1. ordered Ga0.4Al0.6P0.6As0.4 (Imm2), (100) slab, film thickness 5.9 Å: DFT-PBE surface energy 0.8 J/m²
2. Pb2STe (C2/m), (010) surface, 17.6 Å film: HSE06@PBE ionization potential 4.9 eV